| crystal | space group | theory | remark | result |
|---|---|---|---|---|
| Ti3NbN4 | Pm-3m | PBEsol | - | near-Fermi-level density of states (DOS, window half-width ≈ 0.2 eV) 0.422 states/eV per atom; Voigt–Reuss–Hill shear modulus 204.7 GPa; polycrystalline Young's modulus (Hill) 503.0 GPa; c11 714.4 GPa; c12 106.5 GPa; c44 156.3 GPa |
| CsLiO2Cl | Cm, monoclinic | HSEsol+SOC | - | near-Fermi-level density of states (DOS, window half-width ≈ 0.2 eV) 0.210 states/eV per atom |
| PdLiIn2 | Fm-3m, cubic | PBEsol | - | near-Fermi-level density of states (DOS, window half-width ≈ 0.2 eV) 0.261 states/eV per atom; mean Fermi velocity ⟨vF⟩ 10.47 10⁵ m/s |
| PtAg4Sn | C2/m | WC | doubtful | near-Fermi-level density of states (DOS, window half-width ≈ 0.2 eV) 0.297 states/eV per atom |